With SevenNet-0 (machine-learned potential), we obtain for Mn2FeCoN4 (space group No. 82) a VRH shear modulus G of 24.07 GPa, an E_VRH of 69.90 GPa, an elastic stiffness coefficient c11 of 277.4 GPa, an elastic stiffness coefficient c12 of 228.0 GPa, an elastic stiffness coefficient c13 of 226.3 GPa and an elastic stiffness coefficient c33 of 275.0 GPa. With PBEsol, we obtain for Ba2ZrO2Se2 (space group No. 139) (on the lattice of Sr2ZrO2Se2) a compression modulus of 109 GPa. With PBEsol, we obtain for Co7Au (space group Fm-3m) a density of states within about 0.2 eV of the Fermi energy of 1.196 states/eV per atom, a spin polarization around the Fermi energy of -77.51 % and a highest spin magnetic moment among all atomic sites of 1.636 Bohr magnetons. With PBEsol, we obtain for ordered Ga0.375Al0.625P0.875As0.125 (space group No. 160) a theoretical lowest direct bandgap of 1.629 eV. With MACE-MPA-0 (machine-learned potential), we obtain for Cu12Ga3Ge (space group Fmm2) (+1% biaxial strain in the (100) plane) an E_strain of 1.604 meV atom⁻¹ and an average in-plane stress (tensile positive) of 1.977 GPa. With PBEsol, we obtain for PdCoNiAuIn6 (space group No. 6) (+3% biaxial strain in the (001) plane) a density of states within about 0.2 eV of the Fermi energy of 0.356 states/eV per atom and an average in-plane stress (tensile positive) of 4.792 GPa. With HSE06, we obtain for trivanadium silicide (space group No. 82) (on the lattice of Nb3Si) a density of states within about 0.4 eV of the Fermi energy of 0.599 states/eV per atom. With PET-OMat-S (machine-learned potential), we obtain for Fe4Pt3Ni (space group No. 12) (remark: without LO-TO splitting) a highest-frequency Γ mode without LO–TO splitting of 238 cm^-1. With rev-vdW-DF2, we obtain for HgN6 (space group No. 14) (-1.5% biaxial strain in the (100) plane) (remark: doubtful) an electron effective mass of 6.30 m₀. Calculations on ZrAl3-type Pd3In (space group I4/mmm) (+1% uniaxial strain along [001]) with PBEsol yield a cell volume per atom of 15.6 Å³/atom. With PET-OMat-S (machine-learned potential), we obtain for Mn2SiGe (space group P21) (-1.6% biaxial strain in the (001) plane) a cell volume per atom of 12.3 Å³/atom. Calculations on Li2RhGa (space group No. 216) (+2.4% biaxial strain in the (001) plane) with LDA yield a density of states within about 0.2 eV of the Fermi energy of 0.323 states/eV per atom, an average Fermi velocity of 7.707 10⁵ m/s and an average in-plane stress (tensile positive) of 2.622 GPa. With MS-PBEl, we obtain for VMnFeIn (space group No. 216) (remark: doubtful) a density of states within about 0.2 eV of the Fermi energy of 0.904 states/eV per atom, an average Fermi velocity of 2.242 10⁵ m/s, a spin polarization around the Fermi energy of -40.42 % and a highest spin magnetic moment among all atomic sites of 3.599 Bohr magnetons. With MACE-MPA-0 (machine-learned potential), we obtain for MoNi7 (space group No. 225) a lowest Γ-point phonon frequency excluding acoustic modes (imaginary reported as negative) of 94.15 cm^-1. Calculations on Ti5Si (space group P-62m) (at 5 GPa) with RPA@r2SCAN yield an enthalpy relative to the R32 phase of 39.25 meV atom⁻¹. Calculations on Ca3LaSe4 (space group No. 65) (on the lattice of Sr3LaSe4) with PBEsol yield a density of states within about 0.2 eV of the Fermi energy of 0.320 states/eV per atom. With HSE06, we obtain for alpha-BaZrP2O8 (space group C2/m) a theoretical lowest direct bandgap of 6.264 eV. With rev-vdW-DF2, we obtain for SnPtS4 (space group No. 12) a VRH shear modulus G of 27.68 GPa, an E_VRH of 68.71 GPa, a Poisson's ratio (Voigt–Reuss–Hill average) of 0.241 and a reciprocal of the direction-averaged inverse hole effective mass of 0.547 m₀. Calculations on RhSn2 (space group No. 225) with PET-MAD-S 1.6 (machine-learned potential) yield a lowest Γ-point phonon frequency excluding acoustic modes (imaginary reported as negative) of 145.2 cm^-1. With SOGGA, we obtain for BaNbF6 (space group Fm-3m) a heat of formation of -3.28 eV/atom. With LDA, we obtain for C7H3F2N (space group P21/m) a theoretical electronic band gap of 3.28 eV. With PBEsol, we obtain for Gd3O (space group No. 182) a total magnetic moment per atom of 5.65 μ_B/atom. With r²SCAN, we obtain for HfTa2W8 (space group C2/m) (-0.75% uniaxial strain along [001]) a cell volume per atom of 16.5 Å³/atom. With PBEsol, we obtain for Fe2ZrGa2 (space group No. 139) a density of states within about 0.2 eV of the Fermi energy of 0.588 states/eV per atom, a spin polarization around the Fermi energy of -2.39 % and a highest spin magnetic moment among all atomic sites of 2.072 Bohr magnetons.